formula & symmetry & system & theory & WF [eV] \\
\hline
cobalt gallium germanide (Co$_2$Ga$_2$Ge) & P-3m1 & (10-10)-oriented surface, t$_{film}$ = 13.7 Å & HSE & 4.58 \\